First-principles data

* α-cristobalite SiO₂(101) surface with 4.9 single silanol groups per nm², C atom (in a molecule with no bond to the surface; bonded to 3 H and N; one of 2 alike) of intact adsorbed SiMe3(NMe2), coverage 0.61 per nm²: PBEsol ΔSCF on r²SCAN+rVV10 geometries (remark: its lab check passed, but had no case like this) BE(C 1s) relative to E_vac of the surface prior to adsorption (single-line experimental calibration) 291.14 eV